Computed values

Q: What does r2SCAN give for monoclinic Ca2Nb3Ge4 [No. 14]?
A: The plasma energy ħω_p is 2.06 eV, the rms electron group velocity at EF is 2.32 ×10⁵ m/s, the bulk resistivity × electron mean free path is 29.8 ×10⁻¹⁶ Ω m², the minimum plasma energy ħω_p is 1.52 eV, the largest principal value of ωp is 2.41 eV and the ρλ product along the best axis is 22.5 ×10⁻¹⁶ Ω m².

Task: estimate the r2SCAN result for trigonal ScPd2In2 [No. 164].
Answer: plasma energy ħω_p 4.74 eV, rms electron group velocity at EF 7.42 ×10⁵ m/s, bulk resistivity × electron mean free path 16.7 ×10⁻¹⁶ Ω m², minimum plasma energy ħω_p 4.11 eV, largest principal value of ωp 5.80 eV and ρλ product along the best axis 11.0 ×10⁻¹⁶ Ω m²

Q: What does r2SCAN give for orthorhombic Mn3Fe [No. 25]?
A: The plasma energy ħω_p is 2.81 eV, the rms electron group velocity at EF is 2.58 ×10⁵ m/s, the bulk resistivity × electron mean free path is 17.8 ×10⁻¹⁶ Ω m², the minimum plasma energy ħω_p is 1.61 eV, the largest principal value of ωp is 3.37 eV and the ρλ product along the best axis is 13.0 ×10⁻¹⁶ Ω m².

Q: What does r2SCAN give for hexagonal Sc3RuGa3Sn2 [No. 189]?
A: The plasma energy ħω_p is 1.95 eV, the rms electron group velocity at EF is 3.34 ×10⁵ m/s, the bulk resistivity × electron mean free path is 47.3 ×10⁻¹⁶ Ω m², the minimum plasma energy ħω_p is 1.67 eV, the largest principal value of ωp is 2.08 eV and the ρλ product along the best axis is 43.5 ×10⁻¹⁶ Ω m².